At the RPBE ΔSCF on r2SCAN+rVV10 geometries level, a surface Pt atom (bonded to 9 Pt; 1.3 Å below the surface's top heavy atom; one of 4 alike) of O-covered Pt(111) (0.25 ML, fcc sites, 2×2) shows a Pt 4f7/2 binding energy (referenced to the Fermi level, calibrated to one measured line) of 70.62 eV and a ΔBE(Pt 4f7/2) vs. the substrate peak of -0.45 eV.